{"formula": "GaPd14Cr", "sg": "P4/mmm, no. 123", "xc": "r2SCAN", "Cr 3d orbital occupancy per atom": 4.8, "centroid of the occupied Cr 3d PDOS (EF = 0) [eV]": -1.88, "Pd 4d orbital occupancy per atom": 9.3, "centroid of the occupied Pd 4d PDOS (EF = 0) [eV]": -2.62, "Ga 4s orbital occupancy per atom": 1.1, "centroid of the occupied Ga 4s PDOS (EF = 0) [eV]": -7.06}
{"formula": "ZnSrOSe", "sg": "Cmc21, no. 36", "xc": "r2SCAN", "Zn 3d orbital occupancy per atom": 9.9, "normalized first moment of the occupied Zn 3d projected density of states about the VBM [eV]": -5.49, "O 2p orbital occupancy per atom": 5.4, "normalized first moment of the occupied O 2p projected density of states about the VBM [eV]": -2.24, "Se 4p orbital occupancy per atom": 5.3, "normalized first moment of the occupied Se 4p projected density of states about the VBM [eV]": -1.50}
{"formula": "FrSbP2O8", "sg": "P-3, no. 147", "xc": "r2SCAN", "Sb 5s orbital occupancy per atom": 0.7, "normalized first moment of the occupied Sb 5s projected density of states about the VBM [eV]": -10.14, "Sb 5p orbital occupancy per atom": 1.1, "normalized first moment of the occupied Sb 5p projected density of states about the VBM [eV]": -6.88, "P 3p orbital occupancy per atom": 1.1, "normalized first moment of the occupied P 3p projected density of states about the VBM [eV]": -5.08}
{"formula": "In2ScCsI6", "sg": "R3, no. 146", "xc": "r²SCAN+rVV10", "Cs 5p orbital occupancy per atom": 6.0, "normalized first moment of the occupied Cs 5p projected density of states about the VBM [eV]": -8.78, "Sc 3d orbital occupancy per atom": 1.6, "In 5s orbital occupancy per atom": 1.9, "normalized first moment of the occupied In 5s projected density of states about the VBM [eV]": -3.16, "In 5p orbital occupancy per atom": 1.1}
{"formula": "Ga2Na2GeS6", "sg": "Fdd2, no. 43", "xc": "r2SCAN", "S 3p orbital occupancy per atom": 4.7, "normalized first moment of the occupied S 3p projected density of states about the VBM [eV]": -1.82}
{"formula": "C10H4I2O3", "sg": "P-1, no. 2", "xc": "r²SCAN+rVV10", "C 2p orbital occupancy per atom": 2.5, "normalized first moment of the occupied C 2p projected density of states about the VBM [eV]": -5.43, "H 1s orbital occupancy per atom": 0.7, "normalized first moment of the occupied H 1s projected density of states about the VBM [eV]": -6.28, "O 2p orbital occupancy per atom": 4.3, "normalized first moment of the occupied O 2p projected density of states about the VBM [eV]": -4.21}
{"formula": "PbBaBr2F2", "sg": "P4mm, no. 99", "xc": "r2SCAN", "Ba 5p orbital occupancy per atom": 6.0, "normalized first moment of the occupied Ba 5p projected density of states about the VBM [eV]": -10.40, "Pb 6s orbital occupancy per atom": 1.9, "normalized first moment of the occupied Pb 6s projected density of states about the VBM [eV]": -5.72, "Pb 6p orbital occupancy per atom": 0.8, "normalized first moment of the occupied Pb 6p projected density of states about the VBM [eV]": -2.66}
{"formula": "Pt2AgS3", "sg": "P-3m1, no. 164", "xc": "r2SCAN", "Ag 4d orbital occupancy per atom": 9.9, "normalized first moment of the occupied Ag 4d projected density of states about the VBM [eV]": -3.29, "Pt 5d orbital occupancy per atom": 8.5, "normalized first moment of the occupied Pt 5d projected density of states about the VBM [eV]": -3.15, "S 3p orbital occupancy per atom": 4.5, "normalized first moment of the occupied S 3p projected density of states about the VBM [eV]": -3.62}